Calculated properties

When the (001) MoCo2B4 surface in No. 71 (thickness t = 6.2 Å) is calculated with DFT (PBEsol), the mean distance to the closest neighbouring atom is 1.928 Å, the geometric slab thickness excluding atomic radii is 4.442 Å and the separation of the closest pair of atoms is 1.797 Å. We ran DFT (PBEsol) on the (11-20) CoAgCu surface in No. 156 (thickness t = 6.6 Å) (remark: not the ground state) and found that its mean distance to the closest neighbouring atom is 2.442 Å, its geometric slab thickness excluding atomic radii is 5.717 Å and its separation of the closest pair of atoms is 2.224 Å. We ran DFT (PBE) on the (10-10) surface of TiNbRu4Al2 in R-3m (5.0 Å film) and found that its mean distance to the closest neighbouring atom is 2.500 Å, its geometric slab thickness excluding atomic radii is 3.681 Å and its separation of the closest pair of atoms is 2.387 Å. When the (100) surface of RbAuS in Cmcm (16.5 Å film) is calculated with DFT (PBEsol), the mean distance to the closest neighbouring atom is 2.637 Å, the geometric slab thickness excluding atomic radii is 13.22 Å and the separation of the closest pair of atoms is 2.302 Å. We ran DFT (PBEsol) on the (110) surface of rock-salt YN in Fm-3m (8.6 Å film) and found that its mean distance to the closest neighbouring atom is 2.311 Å, its geometric slab thickness excluding atomic radii is 6.650 Å and its separation of the closest pair of atoms is 2.272 Å. We ran DFT (PBEsol) on the (100) tetragonal tungsten trioxide surface in No. 130 (thickness t = 5.3 Å) and found that its mean distance to the closest neighbouring atom is 1.771 Å, its geometric slab thickness excluding atomic radii is 4.909 Å and its separation of the closest pair of atoms is 1.713 Å. When the (010) GeSiN2O surface in No. 8 (thickness t = 7.5 Å) is calculated with DFT (PBE), the mean distance to the closest neighbouring atom is 1.708 Å, the geometric slab thickness excluding atomic radii is 7.245 Å and the separation of the closest pair of atoms is 1.635 Å. When a two-dimensional structure of SnPtSeS3 is calculated with DFT (LDA), the mean distance to the closest neighbouring atom is 2.424 Å, the distance between the outermost atomic planes is 3.136 Å, the unit-cell edge length a is 7.213 Å, the lattice parameter b is 12.46 Å, the mean separation ⟨d⟩ between sulfur and its 3 closest neighbors is 2.455 Å and the mean separation ⟨d⟩ between selenium and its 3 closest neighbors is 2.607 Å. When the (010) surface of Zr2NbN3 in Immm (6.8 Å film) is calculated with DFT (PBE), the mean distance to the closest neighbouring atom is 2.189 Å, the geometric slab thickness excluding atomic radii is 4.746 Å and the separation of the closest pair of atoms is 2.032 Å. When the (110) cubic Heusler Mn3Ge surface in No. 225 (thickness t = 8.0 Å) is calculated with DFT (PBEsol), the mean distance to the closest neighbouring atom is 2.422 Å, the geometric slab thickness excluding atomic radii is 6.423 Å and the separation of the closest pair of atoms is 2.364 Å. We ran DFT (PBE) on the (11-20) L11 PtCu surface in No. 166 (thickness t = 6.8 Å) and found that its mean distance to the closest neighbouring atom is 2.595 Å, its geometric slab thickness excluding atomic radii is 5.263 Å and its separation of the closest pair of atoms is 2.578 Å. We ran DFT (LDA) on a (0001) film of Mn3Ir (about 8 Å thick, with Mg for the outermost Mn) and found that its mean distance to the closest neighbouring atom is 2.414 Å, its distance between the outermost atomic planes is 6.880 Å and its minimum distance d_min from a substitution site to any atom in the rest of the slab is 2.621 Å. We ran DFT (PBE) on the (101) surface of tetragonal YBa2Cu3O6 in P4/mmm (3.7 Å film) and found that its mean distance to the closest neighbouring atom is 2.019 Å, its geometric slab thickness excluding atomic radii is 2.476 Å and its separation of the closest pair of atoms is 1.757 Å. We ran DFT (PBEsol) on the (101) PtS-type platinum(II) oxide surface (thickness t = 5.3 Å) and found that its mean distance to the closest neighbouring atom is 1.887 Å, its geometric slab thickness excluding atomic radii is 3.087 Å and its separation of the closest pair of atoms is 1.864 Å. When the (010) surface of HfSiO4 in Cmmm (6.6 Å film) is calculated with DFT (PBE), the mean distance to the closest neighbouring atom is 1.835 Å, the geometric slab thickness excluding atomic radii is 5.897 Å and the separation of the closest pair of atoms is 1.734 Å. When the (110) MgLu2Ga surface in No. 225 (thickness t = 5.0 Å) is calculated with DFT (PBEsol), the mean distance to the closest neighbouring atom is 2.949 Å, the geometric slab thickness excluding atomic radii is 3.782 Å and the separation of the closest pair of atoms is 2.863 Å. When the (11-20) In2Ga3As4Sb surface in No. 160 (thickness t = 6.3 Å) is calculated with DFT (r2SCAN), the mean distance to the closest neighbouring atom is 2.500 Å, the geometric slab thickness excluding atomic radii is 4.937 Å and the separation of the closest pair of atoms is 2.418 Å. When a sheet of Ge4TeS3 is calculated with DFT (PBE), the mean distance to the closest neighbouring atom is 2.471 Å, the distance between the outermost atomic planes is 2.841 Å, the unit-cell edge length a is 7.644 Å, the lattice parameter b is 9.050 Å, the mean separation ⟨d⟩ between sulfur and its 3 closest neighbors is 2.464 Å and the mean separation ⟨d⟩ between tellurium and its 3 closest neighbors is 2.815 Å. When the (100) B11 ZrAg surface in No. 129 (thickness t = 8.6 Å) is calculated with DFT (PBEsol), the mean distance to the closest neighbouring atom is 2.858 Å, the geometric slab thickness excluding atomic radii is 6.843 Å and the separation of the closest pair of atoms is 2.827 Å. We ran DFT (PBEsol) on the (110) face of copper(II) selenide (CuSe) in No. 216 (thickness t = 3.8 Å) and found that its mean distance to the closest neighbouring atom is 2.263 Å, its geometric slab thickness excluding atomic radii is 2.285 Å and its separation of the closest pair of atoms is 2.263 Å. We ran PBE+D3(BJ) on a two-dimensional structure of In2SeS in No. 160 (layer count 1) and found that its mean distance to the closest neighbouring atom is 2.594 Å, its distance between the outermost atomic planes is 5.284 Å and its unit-cell edge length a is 3.936 Å. When the (100) Li2AgCd surface in No. 216 (thickness t = 6.9 Å) is calculated with DFT (PBEsol), the mean distance to the closest neighbouring atom is 2.700 Å, the geometric slab thickness excluding atomic radii is 4.613 Å and the separation of the closest pair of atoms is 2.649 Å. When the (001) surface of CoFe in Imma (4.0 Å film) is calculated with DFT (PBEsol), the mean distance to the closest neighbouring atom is 2.338 Å, the geometric slab thickness excluding atomic radii is 1.997 Å and the separation of the closest pair of atoms is 2.338 Å. We ran DFT (PBE) on the (100) alpha-ThSi2-type lanthanum disilicide surface in No. 141 (thickness t = 8.7 Å) and found that its mean distance to the closest neighbouring atom is 2.597 Å, its geometric slab thickness excluding atomic radii is 6.479 Å and its separation of the closest pair of atoms is 2.332 Å.